{"formula": "ordered Cd0.875Hg0.125S0.25Se0.75", "sg": "P3m1", "case": "V(Cd)^{0} defect (site 2 of 3), 32-atom cell", "xc": "r²SCAN+D3(BJ)", "remark": "doubtful: the moment doesn't fit the electron count, so bands are partly filled on this k-mesh", "net spin moment of the cell [μB]": 0.715, "largest spin moment on one atom [μB]": 0.122}